{"compound": "bare W(110) surface", "system": "surface W atom (bonded to H and 10 W; level with the adsorbate-free surface's top heavy atom; one of 2 alike) beside reacted SiH(NMe2)3 (split into C6H18N3Si (on W) and H (on W)), coverage 0.88 per nm²", "method": "r2SCAN on r2SCAN+rVV10 geometries", "remark": "other products may be lower", "Bader charge of W (ground state) [e]": 0.09, "Bader charge of W (with the core hole, counting its charge) [e]": -0.49, "range of the initial-state W 4f7/2 shifts over the like atoms (highest less lowest) [eV]": 0.06}